First-principles data

We ran r²SCAN+rVV10 on polar orthorhombic (Pca21) ZrO2 with Ce on 6.25% of the cation sites ((001) film at +3% biaxial strain, one quasi-random Zr30Ce2O64 cell, uniform polarization reversal with oxygen crossing the cation planes, through Pbcm) and found that its average volume per cation in the transition-state structure is 34.44 Å^3 and its calculated Eg (at the transition state) is 1.8 eV.
When Hf0.25Zr0.75O2:Sc (Pca2₁, 6.25% cation-site substitution, 1.56% of O sites vacant for charge balance) (stress-free, one quasi-random Zr23Hf7Sc2O63 cell, uniform polarization reversal with the polar and spacer layers swapping roles) is calculated with r²SCAN+rVV10, the average volume per cation in the transition-state structure is 33.71 Å^3 and the calculated Eg (at the transition state) is 4.3 eV.
We ran r²SCAN+rVV10 on wurtzite-structure Al0.75Sc0.25N with 6.25% cation-site occupancy by hafnium and 2.08% charge-compensating metal-site vacancies ((0001) film at -3% biaxial strain, one quasi-random Al32Sc12Hf3N48 cell, lowest unconstrained path found for polarization reversal in 48 formula units) and found that its average volume per cation in the transition-state structure is 22.75 Å^3, its axial ratio c/a at the transition state is 1.641 and its calculated Eg (at the transition state) is 2.9 eV.
When Hf0.5Zr0.5O2:Li (Pca2₁, 6.25% cation-site substitution, 4.69% of O sites vacant for charge balance) (stress-free, one quasi-random Hf15Zr15Li2O61 cell, uniform polarization reversal with oxygen crossing the cation planes, through Pbcm) is calculated with r²SCAN+rVV10 (remark: the polar phase is strongly distorted), the average volume per cation in the transition-state structure is 33.13 Å^3 and the calculated Eg (at the transition state) is 3.9 eV.
When Mg,Nb-codoped polar orthorhombic HfO2 (Pca2₁) with 3.12% Mg and 6.25% Nb on the cation sites (stress-free, one quasi-random Hf29Nb2MgO64 cell) is calculated with r²SCAN+rVV10, the average volume per cation is 32.91 Å^3 and the d_polar, anion average, referenced to fluorite sites is 0.284 Å.
When HfO2:Y (Pca2₁, 6.25% cation-site substitution, 1.56% of O sites vacant for charge balance) ((001) film at +2% biaxial strain, one quasi-random Hf30Y2O63 cell, uniform polarization reversal with the polar and spacer layers swapping roles) is calculated with r²SCAN+rVV10, the average volume per cation in the transition-state structure is 34.74 Å^3 and the calculated Eg (at the transition state) is 3.9 eV.
We ran r²SCAN+rVV10 on polar orthorhombic (Pca21) ZrO2 with V on 3.12% of the cation sites and N on 1.56% of the anion sites (stress-free, one quasi-random Zr31VO63N cell, uniform polarization reversal with the polar and spacer layers swapping roles) and found that its average volume per cation in the transition-state structure is 33.96 Å^3 and its calculated Eg (at the transition state) is 2.8 eV.
When HfO2:La (Pca2₁, 6.25% cation-site substitution, 1.56% of O sites vacant for charge balance) ((001) film at +1% biaxial strain, one quasi-random Hf30La2O63 cell, uniform polarization reversal with oxygen crossing the cation planes, through Pbcm) is calculated with r²SCAN+rVV10, the average volume per cation in the transition-state structure is 33.46 Å^3 and the calculated Eg (at the transition state) is 3.9 eV.
We ran r²SCAN+rVV10 on HfO2:Gd (Pca2₁, 12.5% cation-site substitution, 3.12% of O sites vacant for charge balance) ((111) film at 0% biaxial strain, one quasi-random Hf28Gd4O62 cell, uniform polarization reversal with oxygen crossing the cation planes, through Pbcm) (remark: 4f levels left out) and found that its average volume per cation in the transition-state structure is 33.62 Å^3 and its calculated Eg (at the transition state) is 3.8 eV.
When (Y, W):HfO2, antipolar orthorhombic Pbca, Y/(all cations) = 6.25%, W/(all cations) = 3.12% (stress-free, one quasi-random Hf29Y2WO64 cell) is calculated with r²SCAN+rVV10, the average volume per cation is 33.13 Å^3.
We ran r²SCAN+rVV10 on Ca-doped wurtzite ZnO with Ca on 25% of cation sites ((0001) film at +2% biaxial strain, one quasi-random Zn36Ca12O48 cell) and found that its average volume per cation is 25.84 Å^3, its lattice constant ratio (c/a) is 1.469, its ⟨u⟩ is 0.4093 and its σin-plane, mean (+ tensile, − compressive) is 2.8 GPa.
When Hf0.5Zr0.5O2:Y (Pca2₁, 12.5% cation-site substitution, 3.12% of O sites vacant for charge balance) ((001) film at 0% biaxial strain, one quasi-random Hf14Zr14Y4O62 cell, lowest unconstrained path found for polarization reversal in 32 formula units) is calculated with r²SCAN+rVV10, the average volume per cation in the transition-state structure is 34.63 Å^3 and the calculated Eg (at the transition state) is 4.0 eV.
We ran r²SCAN+rVV10 on La,V-codoped polar orthorhombic HfO2 (Pca2₁) with 3.12% La and 3.12% V on the cation sites (stress-free, one quasi-random Hf30LaVO64 cell, uniform polarization reversal with the polar and spacer layers swapping roles) (remark: another path to the same state is lower) and found that its average volume per cation in the transition-state structure is 35.35 Å^3 and its calculated Eg (at the transition state) is 2.4 eV.
When AlN in the layered hexagonal phase constrained flat, with anion-site O at 6.25% and compensating cation vacancies at 2.08% of cation sites (clamped to the wurtzite phase's (0001) plane at 0% biaxial strain, Al47N45O3 cell) is calculated with r²SCAN+rVV10, the average volume per cation is 18.26 Å^3, the lattice constant ratio (c/a) is 1.411 and the σin-plane, mean (+ tensile, − compressive) is -33.5 GPa.
When (Mg, Hf) co-doped layered hexagonal AlN with 8.33% Mg and 8.33% Hf on the cation sites, layers held flat (clamped to the wurtzite phase's (0001) plane at +1% biaxial strain, one quasi-random Al40Mg4Hf4N48 cell) is calculated with r²SCAN+rVV10, the average volume per cation is 19.62 Å^3, the lattice constant ratio (c/a) is 1.379 and the σin-plane, mean (+ tensile, − compressive) is -22.7 GPa.
We ran r²SCAN+rVV10 on (Ga, P):Hf0.5Zr0.5O2, antipolar orthorhombic Pbca, Ga/(all cations) = 6.25%, P/(all cations) = 6.25% (stress-free, one quasi-random Hf14Zr14Ga2P2O64 cell) and found that its average volume per cation is 33.05 Å^3.
We ran r²SCAN+rVV10 on wurtzite AlN co-doped with Sr (4.17% of cation sites) and Zr (4.17% of cation sites) (stress-free, one quasi-random Al44Sr2Zr2N48 cell, lowest unconstrained path found for polarization reversal in 48 formula units) and found that its average volume per cation in the transition-state structure is 22.15 Å^3, its axial ratio c/a at the transition state is 1.601 and its calculated Eg (at the transition state) is 3.1 eV.
We ran r²SCAN+rVV10 on HfO2:Sr (Pca2₁, 6.25% cation-site substitution, 3.12% of O sites vacant for charge balance) ((001) film at 0% biaxial strain, one quasi-random Hf30Sr2O62 cell, uniform polarization reversal through the tetragonal structure) (remark: the tetragonal structure is distorted) and found that its average volume per cation in the transition-state structure is 33.67 Å^3 and its calculated Eg (at the transition state) is 4.3 eV.
When zincblende ZnO with 4.17% Ge and 4.17% charge-compensating vacancies on the cation sublattice (stress-free, one quasi-random Zn44Ge2O48 cell) is calculated with r²SCAN+rVV10, the average volume per cation is 23.33 Å^3.
We ran r²SCAN+rVV10 on Sr,W-codoped polar orthorhombic ZrO2 (Pca2₁) with 3.12% Sr and 3.12% W on the cation sites (stress-free, one quasi-random Zr30SrWO64 cell, uniform polarization reversal through the tetragonal structure) and found that its average volume per cation in the transition-state structure is 34.36 Å^3 and its calculated Eg (at the transition state) is 3.2 eV.